We ran r2SCAN + SOC on AgCoS2 (R-3m, no. 166) (remark: The undoped crystal's own electrons and holes change the coefficient by 10 μV/K or more up to 10¹⁹ per cm³ at 600 K and up to 10²⁰ at 900 K, and the second set's often at heavier doping and lower temperature too. Those values, of which some even have their sign reversed, hang on the gap, and on giving electrons and holes the same relaxation time. r2SCAN usually makes a gap too narrow. HSE06 gives these bands a gap of 1.23 eV) and found that its intrinsic carrier density at room temperature is 8.9e+14 cm^-3, its intrinsic carrier density at 600 K is 7.8e+17 cm^-3 and its intrinsic carrier density at 900 K is 1e+19 cm^-3.
We ran r2SCAN + SOC on Y2GeNbN5 (Cmc21) (remark: The undoped crystal's own electrons and holes change the coefficient by 10 μV/K or more up to 10¹⁸ per cm³ at 600 K and up to 10¹⁹ at 900 K, and the second set's often at heavier doping and lower temperature too. Those values, of which some even have their sign reversed, hang on the gap, and on giving electrons and holes the same relaxation time. r2SCAN usually makes a gap too narrow. HSE06 gives these bands a gap of 1.09 eV) and found that its intrinsic carrier density at room temperature is 1.6e+14 cm^-3, its intrinsic carrier density at 600 K is 1.7e+17 cm^-3 and its intrinsic carrier density at 900 K is 2.5e+18 cm^-3.
We ran r2SCAN + SOC on SnO (Pca21) and found that its intrinsic carrier density at 900 K is 1.3e+15 cm^-3.
We ran r2SCAN + SOC on LaTeF (P63/mmc, no. 194) (remark: The undoped crystal's own electrons and holes change the coefficient by 10 μV/K or more up to 10¹⁸ per cm³ at 900 K, and the second set's often at heavier doping and lower temperature too. Those values hang on the gap, and on giving electrons and holes the same relaxation time. r2SCAN usually makes a gap too narrow. HSE06 gives these bands a gap of 1.36 eV) and found that its intrinsic carrier density at 600 K is 1.3e+15 cm^-3 and its intrinsic carrier density at 900 K is 7.1e+16 cm^-3.
We ran r2SCAN + SOC on Y2ZnS4 (Fd-3m, no. 227) (remark: The undoped crystal's own electrons and holes change the coefficient by 10 μV/K or more up to 10¹⁸ per cm³ at 900 K, and the second set's often at heavier doping and lower temperature too. Those values hang on the gap, and on giving electrons and holes the same relaxation time. r2SCAN usually makes a gap too narrow. HSE06 gives these bands a gap of 1.61 eV) and found that its intrinsic carrier density at 600 K is 1.6e+15 cm^-3 and its intrinsic carrier density at 900 K is 9.5e+16 cm^-3.
We ran HSE06 + SOC on Sr2Cu2ZrS5 (C2/m, no. 12) and found that its intrinsic carrier density at 600 K is 1.1e+16 cm^-3 and its intrinsic carrier density at 900 K is 4.6e+17 cm^-3.
We ran r2SCAN + SOC on Ag2InGaTe4 (I-42m) (remark: The undoped crystal's own electrons and holes change the coefficient by 10 μV/K or more up to 10¹⁸ per cm³ at 300 K, up to 10¹⁹ at 600 K and up to 10²⁰ at 900 K, and the second set's often at heavier doping and lower temperature too. Those values, of which some even have their sign reversed, hang on the gap, and on giving electrons and holes the same relaxation time. r2SCAN usually makes a gap too narrow. HSE06 gives these bands a gap of 0.43 eV) and found that its intrinsic carrier density at room temperature is 2.5e+17 cm^-3, its intrinsic carrier density at 600 K is 2.5e+18 cm^-3 and its intrinsic carrier density at 900 K is 9.9e+18 cm^-3.
When SrAgP (P63/mmc, no. 194) is calculated with r2SCAN + SOC (remark: The undoped crystal's own electrons and holes change the coefficient by 10 μV/K or more up to 10¹⁸ per cm³ at 600 K and up to 10¹⁹ at 900 K, and the second set's often at heavier doping and lower temperature too. Those values hang on the gap, and on giving electrons and holes the same relaxation time. r2SCAN usually makes a gap too narrow. HSE06 gives these bands a gap of 0.89 eV), the intrinsic carrier density at room temperature is 1.4e+14 cm^-3, the intrinsic carrier density at 600 K is 2e+17 cm^-3 and the intrinsic carrier density at 900 K is 3.1e+18 cm^-3.
We ran HSE06 + SOC on YNbN2 (P63/mmc, no. 194) and found that its intrinsic carrier density at room temperature is 8.3e+15 cm^-3, its intrinsic carrier density at 600 K is 7.6e+17 cm^-3 and its intrinsic carrier density at 900 K is 4.6e+18 cm^-3.
When perovskite BiRhO3 is calculated with r2SCAN + SOC (remark: The undoped crystal's own electrons and holes change the coefficient by 10 μV/K or more up to 10¹⁹ per cm³ at 600 K and up to 10²⁰ at 900 K, and the second set's often at heavier doping and lower temperature too. Those values, of which some even have their sign reversed, hang on the gap, and on giving electrons and holes the same relaxation time. r2SCAN usually makes a gap too narrow. HSE06 gives these bands a gap of 1.65 eV), the intrinsic carrier density at room temperature is 1.6e+15 cm^-3, the intrinsic carrier density at 600 K is 1.6e+18 cm^-3 and the intrinsic carrier density at 900 K is 2.1e+19 cm^-3.
When Bi2In2Se5 (P-3m1) is calculated with r2SCAN + SOC (remark: The undoped crystal's own electrons and holes change the coefficient by 10 μV/K or more up to 10²⁰ per cm³ at 300 K, up to 10²¹ at 600 K and up to 10²¹ at 900 K, and the second set's often at heavier doping and lower temperature too. Those values, of which some even have their sign reversed, hang on the overlap, and on giving electrons and holes the same relaxation time. r2SCAN can close a real gap. HSE06 gives these bands no gap), the intrinsic carrier density at room temperature is 3.4e+20 cm^-3, the intrinsic carrier density at 600 K is 4.2e+20 cm^-3 and the intrinsic carrier density at 900 K is 5.7e+20 cm^-3.
We ran HSE06 + SOC on Ca5Ga2Sb6 (Pbam) and found that its intrinsic carrier density at room temperature is 5.7e+16 cm^-3, its intrinsic carrier density at 600 K is 3.3e+18 cm^-3 and its intrinsic carrier density at 900 K is 1.6e+19 cm^-3.
We ran HSE06 + SOC on AgBiS2 (silver bismuth sulfide) (R-3m, no. 166) and found that its intrinsic carrier density at 600 K is 1.3e+17 cm^-3 and its intrinsic carrier density at 900 K is 2.3e+18 cm^-3.
When Ti2Ni2AlSb (I-42d, no. 122) is calculated with HSE06 + SOC, the intrinsic carrier density at 600 K is 1.9e+17 cm^-3 and the intrinsic carrier density at 900 K is 4.9e+18 cm^-3.
When Cu2MgSnTe4 (I-42m, no. 121) is calculated with r2SCAN + SOC (remark: The undoped crystal's own electrons and holes change the coefficient by 10 μV/K or more up to 10¹⁹ per cm³ at 600 K and up to 10²⁰ at 900 K, and the second set's often at heavier doping and lower temperature too. Those values, of which some even have their sign reversed, hang on the gap, and on giving electrons and holes the same relaxation time. r2SCAN usually makes a gap too narrow. HSE06 gives these bands a gap of 0.75 eV), the intrinsic carrier density at room temperature is 5.9e+16 cm^-3, the intrinsic carrier density at 600 K is 2.7e+18 cm^-3 and the intrinsic carrier density at 900 K is 1.4e+19 cm^-3.
We ran r2SCAN + SOC on Y3In3HfSe8 (R-3m) (remark: The undoped crystal's own electrons and holes change the coefficient by 10 μV/K or more up to 10¹⁸ per cm³ at 600 K and up to 10¹⁹ at 900 K, and the second set's often at heavier doping and lower temperature too. Those values hang on the gap, and on giving electrons and holes the same relaxation time. r2SCAN usually makes a gap too narrow. HSE06 gives these bands a gap of 0.60 eV) and found that its intrinsic carrier density at room temperature is 1.8e+16 cm^-3, its intrinsic carrier density at 600 K is 1.2e+18 cm^-3 and its intrinsic carrier density at 900 K is 6.4e+18 cm^-3.
We ran r2SCAN + SOC on CuPt-ordered GaAlAs2 and found that its intrinsic carrier density at 900 K is 9.6e+15 cm^-3.
We ran r2SCAN + SOC on rock-salt hafnium carbide (remark: The undoped crystal's own electrons and holes change the coefficient by 10 μV/K or more up to 10²¹ per cm³ at 300 K, up to 10²¹ at 600 K and up to 10²¹ at 900 K, and the second set's often at heavier doping and lower temperature too. Those values, of which some even have their sign reversed, hang on the overlap, and on giving electrons and holes the same relaxation time. r2SCAN can close a real gap. HSE06 gives these bands no gap) and found that its intrinsic carrier density at room temperature is 1.2e+21 cm^-3, its intrinsic carrier density at 600 K is 1.3e+21 cm^-3 and its intrinsic carrier density at 900 K is 1.3e+21 cm^-3.
When BiAsTe3 (P21/m, no. 11) is calculated with HSE06 + SOC, the intrinsic carrier density at room temperature is 1.8e+16 cm^-3, the intrinsic carrier density at 600 K is 2.8e+18 cm^-3 and the intrinsic carrier density at 900 K is 2.1e+19 cm^-3.
We ran r2SCAN + SOC on anti-Ruddlesden–Popper Ba4As2O (I4/mmm, no. 139) (remark: The undoped crystal's own electrons and holes change the coefficient by 10 μV/K or more up to 10¹⁸ per cm³ at 900 K, and the second set's often at heavier doping and lower temperature too. Those values hang on the gap, and on giving electrons and holes the same relaxation time. r2SCAN usually makes a gap too narrow. HSE06 gives these bands a gap of 1.13 eV) and found that its intrinsic carrier density at 600 K is 4.9e+15 cm^-3 and its intrinsic carrier density at 900 K is 2.2e+17 cm^-3.
We ran r2SCAN + SOC on HgP2 (Pna21) and found that its intrinsic carrier density at 900 K is 2.8e+16 cm^-3.
When SnGeTe2 (Pnma, no. 62) is calculated with r2SCAN + SOC (remark: The undoped crystal's own electrons and holes change the coefficient by 10 μV/K or more up to 10¹⁸ per cm³ at 300 K, up to 10¹⁹ at 600 K and up to 10²⁰ at 900 K, and the second set's often at heavier doping and lower temperature too. Those values, of which some even have their sign reversed, hang on the gap, and on giving electrons and holes the same relaxation time. r2SCAN usually makes a gap too narrow. HSE06 gives these bands a gap of 0.47 eV), the intrinsic carrier density at room temperature is 2e+17 cm^-3, the intrinsic carrier density at 600 K is 6.2e+18 cm^-3 and the intrinsic carrier density at 900 K is 2.6e+19 cm^-3.
We ran HSE06 + SOC on BaMg2P2 (P-3m1, no. 164) and found that its intrinsic carrier density at 900 K is 2.6e+15 cm^-3.
We ran r2SCAN + SOC on AuTeI (P21/c) (remark: The undoped crystal's own electrons and holes change the coefficient by 10 μV/K or more up to 10¹⁸ per cm³ at 600 K and up to 10¹⁹ at 900 K, and the second set's often at heavier doping and lower temperature too. Those values hang on the gap, and on giving electrons and holes the same relaxation time. r2SCAN usually makes a gap too narrow. HSE06 gives these bands a gap of 1.15 eV) and found that its intrinsic carrier density at 600 K is 6.4e+16 cm^-3 and its intrinsic carrier density at 900 K is 2.4e+18 cm^-3.